Calculations on TiSnS$_{2}$ (R$\bar{3}$m, rhombohedral) with r²SCAN yield a distance between the nearest titanium and sulfur atoms of 2.43 angstrom and a distance between the nearest tin and sulfur atoms of 2.81 angstrom.
Calculations on fergusonite-type europium orthoniobate with r²SCAN yield a distance between the nearest niobium and oxygen atoms of 1.85 angstrom and a distance between the nearest europium and oxygen atoms of 2.37 angstrom.
Calculations on Cs2Ce2HfSe6 (C2/m) with r2SCAN+rVV10 yield a distance between the nearest hafnium and selenium atoms of 2.70 angstrom, a distance between the nearest cerium and selenium atoms of 2.97 angstrom and a distance between the nearest cesium and selenium atoms of 3.57 angstrom.
Calculations on BaCo$_{2}$Ge$_{2}$ (I4/mmm, tetragonal) with r²SCAN yield a distance between the nearest cobalt and germanium atoms of 2.34 angstrom and a distance between the nearest barium and germanium atoms of 3.45 angstrom.
With r²SCAN, we obtain for Mg$_{2}$(Se$_{2}$O$_{5}$)(SeO$_{3}$) (P$\bar{1}$, triclinic) a distance between the nearest selenium and oxygen atoms of 1.64 angstrom and a distance between the nearest magnesium and oxygen atoms of 2.04 angstrom.
Calculations on Ti$_{6}$NbRu$_{5}$ (Immm, orthorhombic) with r²SCAN yield a distance between the nearest titanium and ruthenium atoms of 2.63 angstrom and a distance between the nearest titanium and niobium atoms of 2.70 angstrom.
With r²SCAN, we obtain for AgMoAsO6 (P-31c) a distance between the nearest arsenic and oxygen atoms of 1.84 angstrom, a distance between the nearest molybdenum and oxygen atoms of 1.93 angstrom and a distance between the nearest silver and oxygen atoms of 2.44 angstrom.
Calculations on CuCo2Br6 (C2/c) with r2SCAN+U+rVV10 yield a distance between the nearest copper and bromine atoms of 2.38 angstrom and a distance between the nearest cobalt and bromine atoms of 2.41 angstrom.
Calculations on Nb4C3 (R3m) with r²SCAN yield a distance between the nearest niobium and carbon atoms of 2.15 angstrom.
With r²SCAN, we obtain for SrIr$_{2}$In$_{2}$ (I4/mmm, tetragonal) a smallest iridium–iridium separation d$_{min}$ of 2.42 angstrom, a distance between the nearest iridium and indium atoms of 2.74 angstrom and a distance between the nearest strontium and iridium atoms of 3.41 angstrom.
With r²SCAN, we obtain for PdPt$_{2}$Au$_{9}$ (P4/mmm, tetragonal) a smallest gold–gold separation d$_{min}$ of 2.87 angstrom, a distance between the nearest palladium and gold atoms of 2.87 angstrom and a distance between the nearest platinum and gold atoms of 2.88 angstrom.
With r2SCAN+rVV10, we obtain for LaHICl (P6$_{3}$mc, hexagonal) a distance between the nearest lanthanum and hydrogen atoms of 2.39 angstrom, a distance between the nearest lanthanum and chlorine atoms of 2.93 angstrom and a distance between the nearest hydrogen and iodine atoms of 3.23 angstrom.
Calculations on C$_{6}$H$_{2}$Cl$_{3}$OTl (C2/c, monoclinic) with r2SCAN+rVV10 yield a distance between the nearest hydrogen and carbon atoms of 1.08 angstrom, a distance between the nearest carbon and oxygen atoms of 1.31 angstrom, a smallest carbon–carbon separation d$_{min}$ of 1.38 angstrom, a distance between the nearest carbon and chlorine atoms of 1.73 angstrom and a distance between the nearest thallium and oxygen atoms of 2.58 angstrom.
With r²SCAN, we obtain for PbAlOsO$_{6}$ (P312, trigonal) a distance between the nearest aluminum and oxygen atoms of 1.89 angstrom, a distance between the nearest osmium and oxygen atoms of 1.89 angstrom and a distance between the nearest lead and oxygen atoms of 2.49 angstrom.
Calculations on silver antimony sulfide (P2/c, monoclinic) with r²SCAN yield a distance between the nearest antimony and sulfur atoms of 2.45 angstrom and a distance between the nearest silver and sulfur atoms of 2.68 angstrom.
Calculations on SrNb$_{2}$S$_{4}$ (Pbcm, orthorhombic) with r²SCAN yield a distance between the nearest niobium and sulfur atoms of 2.46 angstrom and a distance between the nearest strontium and sulfur atoms of 2.84 angstrom.